MgWSiN4 (I-4) | DFT (r2SCAN) | rigidity modulus: 57 GPa | modulus of elasticity in tension: 147 GPa
antiperovskite PtCu3N, (110) surface | DFT (r2SCAN) | surface energy σ: 1.68 J/m^2
Mn3N (Cmmm), (010) surface | RPBE | RPBE ΔE_ads(*H): -0.24 eV | adsorption energy of OH calculated with the RPBE functional: -0.04 eV | RPBE adsorption energy of H relative to that of OH: -0.20 eV
ErRh3Ge2 (Imma) | DFT (r2SCAN) | rigidity modulus: 84 GPa | modulus of elasticity in tension: 215 GPa
Y6N5 (C2/m) | DFT (r2SCAN) | bulk modulus K: 138 GPa
Sc6Hf3Ge2C6 (C2/m) | DFT (r2SCAN) | V/N: 16.0 Å³/atom
Pd7Te3 (C2/m), (001) surface | DFT (r2SCAN) | surface energy σ: 0.62 J/m^2
Ta3S (P4/nmm) | r2SCAN+rVV10 | E_form: -0.53 eV per atom
Cu17GaP9 (I-4m2) | DFT (r2SCAN) | rigidity modulus: 48 GPa | modulus of elasticity in tension: 127 GPa
YCo4B4 (P4_2/nmc) | DFT (r2SCAN) (remark: the magnetic order is undecided) | maximum atomic magnetic moment μ_max: 0.79 μ_B | magnetisation μ0M: 0.00 T | abs(P(EF)): 0.00 % | energy by which FM order is favored over the best competing order: -2 meV per magnetic atom
ordered W0.5Mo0.5O3 (P2_1/c) | r2SCAN+U | theoretical Eg: 2.09 eV
Hf2VCo3 (R-3m) | DFT (r2SCAN) | E_form: -0.26 eV per atom